According to r²SCAN, C3Mo2Zr2 in R-3m, No. 166 has a plasma frequency anisotropy ωp,mid/ωp,max along the principal axes of 1, a solar absorptivity of a planar surface of 45 %, a visible light transmission (VLT) at 10 nm film thickness of 28 %, a negative of the ratio of the real to the imaginary part of the permittivity at 633 nm of 0.00, a reflectance (633 nm) of 46 % and a variation of reflectance R with polarisation at 633 nm of 12 points.
At the r²SCAN level, LaGaBi2 in P6/mmm shows a plasma frequency anisotropy ωp,mid/ωp,max along the principal axes of 0.58, a solar absorptivity of a planar surface of 40 %, a visible light transmission (VLT) at 10 nm film thickness of 29 %, a negative of the ratio of the real to the imaginary part of the permittivity at 633 nm of 0.12, a reflectance (633 nm) of 54 % and a variation of reflectance R with polarisation at 633 nm of 16 points.
According to r2SCAN+rVV10, GeNbTe6 in Pm, No. 6 has a plasma frequency anisotropy ωp,mid/ωp,max along the principal axes of 1, a solar absorptivity of a planar surface of 47 %, a visible light transmission (VLT) at 200 nm film thickness of 0.00 %, a negative of the ratio of the real to the imaginary part of the permittivity at 555 nm of 0.00, a reflectance (555 nm) of 47 % and a variation of reflectance R with polarisation at 555 nm of 13 points.
At the r²SCAN level, MgPdSr in Pnma, No. 62 shows a plasma frequency anisotropy ωp,mid/ωp,max along the principal axes of 0.91, a solar absorptivity of a planar surface of 35 %, a visible light transmission (VLT) at 10 nm film thickness of 38 %, a negative of the ratio of the real to the imaginary part of the permittivity at 633 nm of 0.73, a reflectance (633 nm) of 65 % and a variation of reflectance R with polarisation at 633 nm of 7 points.
At the r²SCAN level, Ag2Pd2Zn in I4/mmm, No. 139 shows a plasma frequency anisotropy ωp,mid/ωp,max along the principal axes of 0.98, a solar absorptivity of a planar surface of 31 %, a visible light transmission (VLT) at 10 nm film thickness of 32 %, a negative of the ratio of the real to the imaginary part of the permittivity at 633 nm of 0.48, a reflectance (633 nm) of 60 % and a variation of reflectance R with polarisation at 633 nm of 5 points.
At the r²SCAN level, Al5Zn in P4/mmm, No. 123 shows a plasma frequency anisotropy ωp,mid/ωp,max along the principal axes of 1, a solar absorptivity of a planar surface of 10 %, a visible light transmission (VLT) at 10 nm film thickness of 7 %, a negative of the ratio of the real to the imaginary part of the permittivity at 633 nm of 1.34, a reflectance (633 nm) of 86 % and a variation of reflectance R with polarisation at 633 nm of 2 points.
According to r²SCAN, Hf4N4Sc in I4/m, No. 87 has a plasma frequency anisotropy ωp,mid/ωp,max along the principal axes of 0.82, a solar absorptivity of a planar surface of 37 %, a visible light transmission (VLT) at 200 nm film thickness of 0.00 %, a negative of the ratio of the real to the imaginary part of the permittivity at 555 nm of 0.63, a reflectance (555 nm) of 65 % and a variation of reflectance R with polarisation at 555 nm of 11 points.
At the r²SCAN level, CuMg3Sc4 in P4/mmm, No. 123 shows a plasma frequency anisotropy ωp,mid/ωp,max along the principal axes of 1, a solar absorptivity of a planar surface of 39 %, a negative of the ratio of the real to the imaginary part of the permittivity at 1550 nm of 0.31, a reflectance (1550 nm) of 71 % and a variation of reflectance R with polarisation at 1550 nm of 5 points.
At the r²SCAN level, OZr3 in R-3c, No. 167 shows a plasma frequency anisotropy ωp,mid/ωp,max along the principal axes of 0.65, a solar absorptivity of a planar surface of 45 %, a visible light transmission (VLT) at 200 nm film thickness of 0.00 %, a negative of the ratio of the real to the imaginary part of the permittivity at 555 nm of 0.00, a reflectance (555 nm) of 53 % and a variation of reflectance R with polarisation at 555 nm of 9 points.
According to r²SCAN, LaNi2Si in Cmcm, No. 63 has a plasma frequency anisotropy ωp,mid/ωp,max along the principal axes of 0.91, a solar absorptivity of a planar surface of 42 %, a visible light transmission (VLT) at 10 nm film thickness of 26 %, a negative of the ratio of the real to the imaginary part of the permittivity at 633 nm of 0.06, a reflectance (633 nm) of 54 % and a variation of reflectance R with polarisation at 633 nm of 10 points.
At the r²SCAN level, NbNi4 in Imma, No. 74 shows a plasma frequency anisotropy ωp,mid/ωp,max along the principal axes of 0.93, a solar absorptivity of a planar surface of 35 %, a visible light transmission (VLT) at 10 nm film thickness of 9 %, a negative of the ratio of the real to the imaginary part of the permittivity at 633 nm of 0.00, a reflectance (633 nm) of 65 % and a variation of reflectance R with polarisation at 633 nm of 3 points.
According to r²SCAN, GaN2Sc3 in P6_3/mmc, No. 194 has a plasma frequency anisotropy ωp,mid/ωp,max along the principal axes of 1, a solar absorptivity of a planar surface of 50 %, a visible light transmission (VLT) at 10 nm film thickness of 44 %, a negative of the ratio of the real to the imaginary part of the permittivity at 633 nm of 0.24, a reflectance (633 nm) of 55 % and a variation of reflectance R with polarisation at 633 nm of 1 points.
At the r²SCAN level, Al4Co2Mn in R-3m, No. 166 shows a plasma frequency anisotropy ωp,mid/ωp,max along the principal axes of 1, a solar absorptivity of a planar surface of 47 %, a visible light transmission (VLT) at 10 nm film thickness of 34 %, a negative of the ratio of the real to the imaginary part of the permittivity at 633 nm of 0.10, a reflectance (633 nm) of 52 % and a variation of reflectance R with polarisation at 633 nm of 11 points.
According to r²SCAN, hexagonal Laves phase Cr2Nb has a plasma frequency anisotropy ωp,mid/ωp,max along the principal axes of 0.90, a solar absorptivity of a planar surface of 38 %, a visible light transmission (VLT) at 200 nm film thickness of 0.00 %, a negative of the ratio of the real to the imaginary part of the permittivity at 555 nm of 0.00, a reflectance (555 nm) of 63 % and a variation of reflectance R with polarisation at 555 nm of 1 points.
At the r²SCAN level, antiperovskite AlCY3 (remark: only rough, in a semimetal) shows a plasma frequency anisotropy ωp,mid/ωp,max along the principal axes of 1.
At the r²SCAN level, FeMn3 in Immm, No. 71 shows a plasma frequency anisotropy ωp,mid/ωp,max along the principal axes of 0.75, a solar absorptivity of a planar surface of 38 %, a visible light transmission (VLT) at 10 nm film thickness of 15 %, a negative of the ratio of the real to the imaginary part of the permittivity at 633 nm of 0.03, a reflectance (633 nm) of 63 % and a variation of reflectance R with polarisation at 633 nm of 3 points.
At the r²SCAN level, GeLa4P2 in Cmcm, No. 63 shows a plasma frequency anisotropy ωp,mid/ωp,max along the principal axes of 0.93, a solar absorptivity of a planar surface of 61 %, a visible light transmission (VLT) at 10 nm film thickness of 43 %, a negative of the ratio of the real to the imaginary part of the permittivity at 633 nm of 0.00, a reflectance (633 nm) of 34 % and a variation of reflectance R with polarisation at 633 nm of 5 points.
At the r²SCAN level, OSn3Ti5 in P6_3/mcm, No. 193 shows a plasma frequency anisotropy ωp,mid/ωp,max along the principal axes of 0.52, a solar absorptivity of a planar surface of 47 %, a visible light transmission (VLT) at 10 nm film thickness of 26 %, a negative of the ratio of the real to the imaginary part of the permittivity at 633 nm of 0.00, a reflectance (633 nm) of 52 % and a variation of reflectance R with polarisation at 633 nm of 14 points.
At the r²SCAN level, Sc2Ti3Ge4 in P21/c shows a plasma frequency anisotropy ωp,mid/ωp,max along the principal axes of 0.91, a solar absorptivity of a planar surface of 50 %, a visible light transmission (VLT) at 10 nm film thickness of 27 %, a negative of the ratio of the real to the imaginary part of the permittivity at 633 nm of 0.00, a reflectance (633 nm) of 47 % and a variation of reflectance R with polarisation at 633 nm of 1 points.
According to r2SCAN+rVV10, Fe2Zn in I4/mmm, No. 139 has a plasma frequency anisotropy ωp,mid/ωp,max along the principal axes of 1, a solar absorptivity of a planar surface of 36 %, a visible light transmission (VLT) at 10 nm film thickness of 29 %, a negative of the ratio of the real to the imaginary part of the permittivity at 633 nm of 0.27, a reflectance (633 nm) of 56 % and a variation of reflectance R with polarisation at 633 nm of 7 points.
At the r²SCAN level, CoSiZr in Pnma, No. 62 shows a plasma frequency anisotropy ωp,mid/ωp,max along the principal axes of 0.93, a solar absorptivity of a planar surface of 48 %, a visible light transmission (VLT) at 10 nm film thickness of 22.7 %, a negative of the ratio of the real to the imaginary part of the permittivity at 555 nm of 0.00, a reflectance (555 nm) of 50 % and a variation of reflectance R with polarisation at 555 nm of 5 points.
According to r²SCAN, Al2B2Mn3 in Cmmm, No. 65 has a plasma frequency anisotropy ωp,mid/ωp,max along the principal axes of 0.86, a solar absorptivity of a planar surface of 46 %, a visible light transmission (VLT) at 10 nm film thickness of 30 %, a negative of the ratio of the real to the imaginary part of the permittivity at 532 nm of 0.00, a reflectance (532 nm) of 45 % and a variation of reflectance R with polarisation at 532 nm of 10 points.
According to r²SCAN, V7W in Im-3m, No. 229 has a plasma frequency anisotropy ωp,mid/ωp,max along the principal axes of 0.83, a solar absorptivity of a planar surface of 36 %, a visible light transmission (VLT) at 10 nm film thickness of 19 %, a negative of the ratio of the real to the imaginary part of the permittivity at 633 nm of 0.00, a reflectance (633 nm) of 53 % and a variation of reflectance R with polarisation at 633 nm of 1 points.
According to r²SCAN, L21 Fe2GaTi has a plasma frequency anisotropy ωp,mid/ωp,max along the principal axes of 1, a solar absorptivity of a planar surface of 44 %, a visible light transmission (VLT) at 200 nm film thickness of 0.00 %, a negative of the ratio of the real to the imaginary part of the permittivity at 555 nm of 0.04, a reflectance (555 nm) of 53 % and a variation of reflectance R with polarisation at 555 nm of 0 points.